DFT results

crystal	space group	system	theory	remark	¹⁸³W isotropic hyperfine coupling constant [MHz]
ordered Hf<sub>0.5</sub>Zr<sub>0.5</sub>O<sub>2</sub>	Pc	W-on-Hf substitution, polar orthorhombic phase, Hf and Zr in alternate (001) planes, charge -2, spin 1, about C1 symmetry, nucleus: W with 6 O at 2.07 to 2.28 Å and 1 Zr at 2.87 Å, part of the defect and with the most spin	PBEsol on HSE06 geometries	transition-metal guests' couplings missed their lab check; this charge is never the stable one; much of the isotropic part may be the PAW potential's error; the PAW potential made test molecules' isotropic parts too large; the orbital term is left out, and may be large; the isotropic part lacks core polarization	-83.4